crystal & space group & system & method & lattice constant a [Å] & lattice constant b [Å] & lattice constant c [Å] & density [g/cm³] & mean distance to the nearest neighbour [Å] & shortest distance from O to its first shell of neighbours [Å] \\
\hline
La6Te4SO & C2/m & at 4 GPa & r²SCAN & 23.15 & 4.180 & 7.281 & 6.902 & 2.934 & 2.637 \\